AlSbO4 (Cmmm) | PBEsol | V/N 10.3 A^3/atom
AlIn3O6 (R3) | PBEsol | V/N 11.5 A^3/atom